Computed values

| Crystal | Symmetry | Method | Quadrupolar coupling at the ¹²¹Sb nucleus [mm/s] |
|---|---|---|---|
| Fe3Ca3SbSi2O14 | P321 | r2SCAN+rVV10 | 1.61 |
| Fe2Cu3CaSb2O12 | Pn-3 | r2SCAN+rVV10 | 0.57 |